Simulation summary

YCuZn6 in R-3m by DFT-r2SCAN => real part of the dielectric function at 633 nm -7.6, imaginary part of the dielectric constant at a wavelength of 633 nm 12
Ba2Pd4AuSb3 in P-4m2 by DFT-r2SCAN => real part of the dielectric function at 633 nm -2.6, imaginary part of the dielectric constant at a wavelength of 633 nm 11
CuAgIn₂ in Imm2 by DFT-r2SCAN => real part of the dielectric function at 633 nm -17, imaginary part of the dielectric constant at a wavelength of 633 nm 24
HfTiCSb in P3̄m1 by DFT-r2SCAN => real part of the dielectric function at 633 nm -2.1, imaginary part of the dielectric constant at a wavelength of 633 nm 17
TaPdAl in I4mm by DFT-r2SCAN => real part of the dielectric function at 633 nm 3.6, imaginary part of the dielectric constant at a wavelength of 633 nm 21
TaNi₄Al₅ in P4/mmm by DFT-r2SCAN => real part of the dielectric function at 633 nm -3.8, imaginary part of the dielectric constant at a wavelength of 633 nm 17
VMoRh₆ in P4/mmm by DFT-r2SCAN => real part of the dielectric function at 633 nm -6.2, imaginary part of the dielectric constant at a wavelength of 633 nm 68
HfAgIn₂ in P4/mmm by DFT-r2SCAN => real part of the dielectric function at 633 nm 6.7, imaginary part of the dielectric constant at a wavelength of 633 nm 25
ScHf₂Zr₄Ti in P4/mmm by DFT-r2SCAN => real part of the dielectric function at 633 nm -6.0, imaginary part of the dielectric constant at a wavelength of 633 nm 17
Pd₆SnTe₂ in I4mm by DFT-r2SCAN => real part of the dielectric function at 633 nm -9.8, imaginary part of the dielectric constant at a wavelength of 633 nm 20
Li₃Pb in Fm3̄m by DFT-r2SCAN => real part of the dielectric function at 633 nm -1.9, imaginary part of the dielectric constant at a wavelength of 633 nm 1.2
Sr₂ScPt₄Sn₃ in P4̄m2 by DFT-r2SCAN => real part of the dielectric function at 633 nm -3.2, imaginary part of the dielectric constant at a wavelength of 633 nm 8.6